DFT results

the reaction hfac* + HCOOH* → Hhfac* + HCOO* on Ru(0001), Hhfac: hexafluoroacetylacetone (enol), hfac: hexafluoroacetylacetonate | r²SCAN+rVV10//rev-vdW-DF2 (remark: the same calculation in rev-vdW-DF2 missed its lab check; a lower minimum lies just before the saddle) | activation barrier from the separately adsorbed reactants 0.06 eV